Calculated properties

low-density a-InGaZnO4 (ρ = 5.24 g/cm³), O atom (neighbours Ga at 1.84 Å (which has 3 O), Zn at 1.89 Å (4 O), Ga at 1.91 Å (4 O); 2.87 Å from the defect) at an O vacancy (charge +1; the missing O was bonded to 2 Ga and 1 Zn; nearest metals Ga at 1.6 Å, Ga at 1.8 Å, Zn at 2.0 Å, Zn at 3.1 Å and Ga at 3.7 Å) by HSE06 on r2SCAN geometries (remark: a learned potential made the glass; this form is never the stable one in HSE06) → Ns↑ − Ns↓ in the atom's PAW sphere 0.006 electrons, p-projected spin density integrated over the atomic PAW sphere 0.055 electrons